Calculated properties

Formula  Space group  Case  Functional  Result
cubic Cu  No. 225  solute Al on the (111) surface, Al adatom at an fcc hollow site on the terrace, unreconstructed vicinal (557) surface, A-type steps, terrace width 12.4 Å, one Al per 7.6 Å of step length  DFT-PBEsol  height relative to the unrelaxed terrace 1.82 angstrom; d$_{min}$(Al-Cu) 2.39 angstrom
hexagonal Ru  No. 194  solute Cu on the (0001) surface, dense-packed B step with triangular microfacets, non-reconstructed (01$\bar{1}$9) vicinal with an A-B-A-B step sequence and 10.5 Å mean step spacing, hcp-site Cu_ad on the terrace, one every 8.1 Å of step  DFT-PBEsol  height relative to the unrelaxed terrace 1.88 angstrom; d$_{min}$(Cu-Ru) 2.49 angstrom